Calculated properties

## gas-phase dissociation Ta(OMe)2 → Ta(OMe) + OCH3
ωB97M-V//ωB97X-D3(BJ) results
remark: not checked against measurements; a ground state's spin is unsure
bond dissociation energy at 0 K: 5.42 eV

## Al(dmap)(CH3) adsorbed on Al-terminated θ-CuAl2(001) precovered with 10.9 O per nm², 1.83 nm² cell, dmap: 1-dimethylamino-2-propoxide
r²SCAN+rVV10//rev-vdW-DF2 results
remark: the same calculation in rev-vdW-DF2 missed its lab check on clean surfaces; the surface itself rearranges; the layer rearranges into a lower form than its reference
formation energy (against Al(s), CH4(g), H2O(g), NH3(g) and H2(g)): 1.38 eV

## gas-phase ion-pair formation e⁻ + SeMe(SMe) → SeMe⁺ + SMe⁻ + e⁻
PBE0-D3(BJ)//ωB97X-D3(BJ) results
remark: not checked against measurements
thermochemical threshold energy at 0 K: 9.51 eV

## Si-terminated bare CoSi2(111) surface (outermost trilayer Si-Co-Si), S atom (bonded to H and C, and to Co of the surface) of intact adsorbed BuSH, coverage 0.91 × 10¹⁴ cm⁻²
r²SCAN ΔSCF on r²SCAN+rVV10 geometries results
remark: its lab check passed, but had no case like this
core-level S 2p3/2 binding energy (from the Fermi level, calibrated to one measured line): 163.51 eV

## initially bare Al(111), after adsorbing 29.0 O per nm², reaction O(g) → O(surface), 0.83 nm² cell
RPBE//r²SCAN+rVV10 results
remark: r2SCAN+rVV10 missed its lab check; a rebuilt layer, which a real surface needn't reach
mean reaction energy (from zero up to this coverage): -7.19 eV

## gas-phase dissociative electron attachment e⁻ + ReMe → Re + CH3⁻
PBE0-D3(BJ)//ωB97X-D3(BJ) results
remark: not checked against measurements
thermochemical threshold energy at 0 K: 2.27 eV

## TiCl4 on the bare molybdenum (110) surface, coverage 0.89 × 10¹⁴ cm⁻², molecular state
rev-vdW-DF2 results
remark: partly dissociated, with a bond stretched by over 18%; at best metastable, as a reacted form is lower in r2SCAN+rVV10
shortest bond from adsorbate Ti to surface Mo: 2.56 Å

## baddeleyite-type HfO2 (P21/c) containing compensating V_O on 1.56% of the O sublattice and 6.25% Al (cation basis) that fills in turn neighboring cation planes whose normal is the polar phase's b axis, supercell of Hf30Al2O63, σij = 0 for all components
r²SCAN+rVV10 results
density: 9.768 g/cm³
effective polar phonon frequency: 338 cm-1

## clean (0001) facet of Ru, (1,3-cyclohexadiene)(p-cymene)ruthenium adsorbed, 1.01 nm² supercell
r²SCAN+rVV10 results
remark: crowded by its periodic images; the adsorbed molecule has a nearly broken bond
molecular adsorption energy (negative if bound): -3.37 eV

## the aqueous cleavage of the Si-H bond of SiH(SiH3)2-H (a cluster model of silicon) by HF with H3O⁺, 3 further explicit waters, etchant at 1 mol/L, its parts already together, direct path with no adduct
DLPNO-CCSD(T)/CBS//B3LYP-D4 plus ωB97M-V/SMD solvation results
remark: this method missed its lab check
Gibbs energy barrier at 25 °C (largest rise from the reactants or any minimum reached first): 112.6 kJ/mol
log10 of the Eyring rate per bond in s⁻¹ (25 °C, 1 mol/L of preassociated etchant): -6.9

## the reaction cyclo[CCHCH(O)CH2CH2CH]* + O* → cyclo[CCCH2CH2CH(O)CH]* + OH* on W(110)
RPBE//rev-vdW-DF2 results
activation barrier from the separately adsorbed reactants: 1.15 eV

## single Cu adatom on the fcc Cu (110) surface, bulk-truncated surface, enlarged supercell with 160 sites
DFT (PBEsol) results
remark: not checked against measurements
formation energy (against the bulk): 0.31 eV